ordered SrGa1.5Al0.5 (P-6m2, No. 187), ion: Ga, by: vacancy, directions: 1 | a search for hops corrected in HSE06 (with a learned potential, which alone relaxed some or all structures) | HSE06 migration energy for vacancy-mediated Ga diffusion along the most favorable pathway 0.86 eV